1. Mg₂YCu₂Ge₂ [No. 166]: GGA-PBEsol (remark: without LO-TO splitting) top zone-centre optical mode 278 cm⁻¹
2. La₂YIn₃Te₆ [No. 12]: PET-OMat-S (machine-learned potential) (remark: without LO-TO splitting) top zone-centre optical mode 149 cm⁻¹
3. BaNi₃ [No. 166]: SevenNet-l3i5 (machine-learned potential) (remark: without LO-TO splitting) top zone-centre optical mode 283 cm⁻¹
4. SnPtO₄ [No. 65]: MACE-MPA-0 (machine-learned potential) (remark: without LO-TO splitting) top zone-centre optical mode 695 cm⁻¹